* GaEt3 adsorbed on Si(111), with one CH3 on each top Si atom, adsorbed as the whole molecule, 0.87 per square nanometre: r2SCAN+rVV10 smallest interatomic distance between non-bonded adsorbate Ga and surface C atoms 3.19 Å